Simulation summary

Within r2SCAN, Sr<sub>2</sub>Si<sub>3</sub> (Cmcm, #63) is found to have a DOS within ~0.2 eV of E<sub>F</sub> of 0.465 states/eV per atom.
Within SevenNet-l3i5 (machine-learned potential), Mn<sub>2</sub>CuIn (F-43m, #216) is found to have a G<sub>VRH</sub> of 24.32 GPa, an E<sub>VRH</sub> of 63.99 GPa, an elastic modulus C<sub>11</sub> of 62.49 GPa, an elastic modulus C<sub>12</sub> of 55.52 GPa, an elastic modulus C<sub>44</sub> of 65.29 GPa and a Voigt-Reuss-Hill Poisson ratio ν<sub>VRH</sub> of 0.316.